DFT results

We ran RPA@r²SCAN on AuSiAs (space group R3m) and found that its enthalpy of formation is 0.0 eV per atom.
When ScAuS2 (space group P3m1) is calculated with HISS+SOC, the volume per atom is 21 Å3/atom.
When GaAl$_{4}$N$_{2}$P$_{3}$ (space group I-4m2) ((001) biaxial strain, ε = +0.8%) is calculated with HSE06, the volume per atom is 16 Å3/atom.
We ran PET-OMAD-S (machine-learned potential) on CsCl-type CaPd and found that its longitudinal acoustic velocity (polycrystalline average) is 3.807 km s⁻¹, its transverse elastic wave velocity in the polycrystal is 1.790 km s⁻¹ and its θ$_{D}$^el is 218.0 K.
When CaMg$_{2}$Sb$_{2}$ (space group P-3m1) (external pressure of 4 GPa) is calculated with PBEsol, the bulk modulus is 59 GPa.
We ran MACE-MPA-0 (machine-learned potential) on HfTaNi$_{4}$Si$_{4}$ (space group Cmmm) and found that its enthalpy of formation is -0.6 eV per atom.
When TiV$_{3}$O$_{6}$ (space group R3) is calculated with HSE06, the volume per atom is 10 Å3/atom.
When Ga$_{2}$Al$_{2}$BSb$_{5}$ (space group R3m) is calculated with r²SCAN-L, the enthalpy of formation is 0.0 eV per atom.
We ran PBEsol on Sc$_{3}$Pt$_{2}$ (space group P-3m1) and found that its calculated bandgap energy is 0.0 eV.
When TiVP (space group P-62m) is calculated with PBEsol, the lowest ω$_{opt}$(Γ) (< 0 if imaginary) is 136.7 cm⁻¹.
When BeCd$_{2}$O$_{3}$ (space group Imm2) is calculated with PET-OMat-S (machine-learned potential) (remark: without LO-TO splitting), the ω$_{max}$(Γ) is 736 cm⁻¹.
We ran PBEsol on K$_{2}$Au$_{2}$I$_{3}$Cl (space group Cm) and found that its volume per atom is 49 Å3/atom.
When In$_{4}$PAs$_{2}$Sb (space group R3m) is calculated with PBEsol, the shear modulus (VRH average) is 24.47 GPa, the VRH Young's modulus is 63.70 GPa, the c$_{11}$ is 90.06 GPa, the c$_{12}$ is 37.98 GPa, the c$_{13}$ is 31.26 GPa and the c$_{33}$ is 99.98 GPa.
We ran LDA on Zr$_{2}$AlN (space group R-3m) (lattice parameters set to Zr$_{2}$InN values) and found that its calculated bandgap energy is 0.0 eV.
When PbAl2S4 (space group I422) is calculated with PET-OMat-S (machine-learned potential), the enthalpy of formation is -0.9 eV per atom.
We ran PBEsol on Ta$_{2}$Cu$_{2}$Si$_{2}$AsP (space group P4mm) (lattice parameters set to Zr$_{2}$Cu$_{2}$Si$_{2}$AsP values) and found that its phonon-limited basal-plane resistivity at 300 K is 31.23 μΩ cm, its c-axis ρ$_{e}$-ph at 300 K is 55.43 μΩ cm, its e-ph coupling constant is 0.451 and its electronic mean free path at T = 300 K is 4.890 nm.